1. amorphous InGaZnO4 of low density (5.53 g/cm³), O atom (bonded to 2 In and 2 Zn; 2.70 Å from the defect) at an O vacancy (charge +2; the missing O was bonded to 2 Ga and 3 Zn; nearest metals Zn at 2.1 Å, Ga at 2.2 Å, Zn at 2.4 Å, Zn at 2.4 Å and Ga at 2.8 Å): r²SCAN (remark: not checked against measurements; a learned potential made the glass; includes a lasting rearrangement of the glass; without the cell's charged background, about 0.2 eV higher per unit of positive charge; with the core hole its sign may differ) O 1s XPS binding energy shift (initial-state approximation) referenced to the mean of all O sites in the defect-free film 0.42 eV, initial-state ΔBE(O 1s) vs. the same atom without the defect 0.24 eV